In3Al3P5As (Pmm2) by r²SCAN -> unit-cell edge length a 4.036 angstrom, lattice constant b 4.036 angstrom, lattice parameter c 17.18 angstrom